Computed values

According to r2SCANh, Ca4PrO10B3 in Cm, No. 8 (remark: 4f levels left out) has a calculated direct band gap of 5.86 eV.